## amorphous SiO2 with 4.1 OH per nm², C atom (in a molecule with no bond to the surface; bonded to O and W; one of 6 alike) of intact adsorbed W(CO)6, coverage 0.69 per nm²
HSE06 ΔSCF on r2SCAN+rVV10 geometries results
remark: its lab check passed, but had no case like this; one small patch, and a learned potential made the glass; the surface is metastable, as it has a lower form
C 1s core-electron binding energy (CEBE) from the adsorbate-free substrate's vacuum level on a scale anchored to one measured line: 293.13 eV